r2SCAN predicts that 1:2 ordered perovskite barium calcium tantalate has a crystal density of 7.21 g cm⁻³, an energy above the convex hull of competing phases of -70 meV/atom and a cohesive energy of 6.66 eV per atom.

r2SCAN+U gives Li4V2O7 in P1 a crystal density of 2.66 g cm⁻³ and an energy above the convex hull of competing phases of 30 meV/atom.